r2SCAN+rVV10 predicts that cubic rubidium telluride (110) with an orthorhombic phosphorus pentoxide (100) overlayer has a work of separation of 0.152 J m-2, a shortest interfacial contact distance of 2.86 angstrom and an interface dipole of 0.281 eV.
r2SCAN+rVV10 predicts that Pm-3m HoHg(110) on R-3m Bi2Se3(0001) has a shortest interfacial contact distance of 2.72 angstrom and an interface dipole of -0.941 eV.